Calculations on the Pt_Si defect in 4H-SiC (4H, hexagonal silicon site, +2 charge state, defect density 1e20 cm⁻³, electron-phonon scattering neglected, isotropic average) with r2SCAN + T-matrix and Boltzmann transport (remark: this method missed its lab check on dopants that give free carriers; the defect's scattering is probably a little low) yield a lattice contribution to thermal conductivity at room temperature including boundary scattering with Lb = 20 nm of 25.2 W/(m K), a lattice contribution to thermal conductivity at room temperature including boundary scattering with Lb = 100 nm of 53.8 W/(m K) and a lattice contribution to thermal conductivity at room temperature including boundary scattering with Lb = 1000 nm of 83.7 W/(m K).